{"formula": "MoW2S6", "case": "2D sheet, uniaxial Δa/a_0 = +4.8% at fixed transverse dimensions, with a the shortest lattice vector", "xc": "HSE03", "E_vac − E_VBM [eV]": 6.03}
{"formula": "ordered PtS0.5Se1.5", "case": "2D sheet, biaxially strained in plane by +1%", "xc": "GGA-PBE", "remark": "doubtful", "E_vac − E_VBM [eV]": 5.61}